DFT results

Q: What does LDA give for Ge2Al2Te5 in P-3m1 (under biaxial strain of +2.4% in the (0001) plane)?
A: The energy relative to the unstrained cell is 8.871 meV/atom and the mean in-plane stress, positive in tension is 2.249 GPa.

Q: What does PBEsol give for willemite-II Si3N4 in I-43d (+3% biaxial strain in the (001) plane)?
A: The energy relative to the unstrained cell is 19.41 meV/atom and the mean in-plane stress, positive in tension is 10.88 GPa.

Task: estimate the PET-MAD-S 1.6+D3(BJ) (machine-learned potential) result for Mo2S3Se in C2/m (under biaxial strain of +1.6% in the (100) plane).
Answer: energy relative to the unstrained cell 6.988 meV/atom and mean in-plane stress, positive in tension 3.655 GPa

Q: What does PET-OMAD-S (machine-learned potential) give for Co2GeSi in P21 (under biaxial strain of -2.4% in the (100) plane)?
A: The energy relative to the unstrained cell is 14.53 meV/atom and the mean in-plane stress, positive in tension is -8.951 GPa.

Q: What does r2SCAN give for MgGeN2 in P3m1 (+3% axial strain in the [0001] direction)?
A: The energy relative to the unstrained cell is 8.615 meV/atom and the uniaxial stress, positive in tension is 7.771 GPa.

Task: estimate the MACE-MPA-0 (machine-learned potential) result for AuCuAl4 in I422 (+2% uniaxial strain along [001]).
Answer: energy relative to the unstrained cell 2.757 meV/atom and uniaxial stress, positive in tension 2.586 GPa

Task: estimate the SevenNet-0 (machine-learned potential) result for Li4Co3OF8 in Cm (under biaxial strain of +2% in the (100) plane).
Answer: energy relative to the unstrained cell 2.889 meV/atom and mean in-plane stress, positive in tension 2.285 GPa

Q: What does MACE-MPA-0+D3(BJ) (machine-learned potential) give for beta-GaS in P63/mmc (under biaxial strain of -1% in the (0001) plane)?
A: The energy relative to the unstrained cell is 2.067 meV/atom and the mean in-plane stress, positive in tension is -1.552 GPa.

Task: estimate the CHGNet 0.3.0 (machine-learned potential) result for cubic perovskite CsPbBr3 (-1.2% axial strain in the [110] direction).
Answer: energy relative to the unstrained cell 0.115 meV/atom and uniaxial stress, positive in tension -0.067 GPa

Task: estimate the PBEsol result for In4TeSeS2 in Pm (under biaxial strain of -2.25% in the (001) plane).
Answer: energy relative to the unstrained cell 4.856 meV/atom and mean in-plane stress, positive in tension -1.369 GPa

Task: estimate the PET-OMAD-S (machine-learned potential) result for YInSc2Al2N6 in C2 (+1.6% [010] uniaxial strain, lateral dimensions fixed).
Answer: energy relative to the unstrained cell 3.497 meV/atom and uniaxial stress, positive in tension 6.205 GPa

Q: What does PBE+D3 give for Zn2PCl in P3m1 ((0001) biaxial strain, ε∥ = +3%, ε⊥ = 0)?
A: The energy relative to the unstrained cell is 15.85 meV/atom and the mean in-plane stress, positive in tension is 3.721 GPa.